Calculated properties

With r2SCAN+rVV10, we obtain for a freestanding (10-10)-oriented α-Al2O3 (corundum structure, R-3c) film 13 cation layers thick (indexed on a 4.8 × 4.8 × 13.0 Å cell, bare) (remark: not checked against measurements) a tensile surface stress along the 4.75 Å in-plane lattice vector (compression negative) of 3.03 N/m, a surface stress in the in-plane direction orthogonal to the 4.75 Å edge of the surface cell (positive values tensile) of 4.83 N/m and an absolute in-plane shear surface stress parallel to the 4.75 Å cell edge of 0.00 N/m.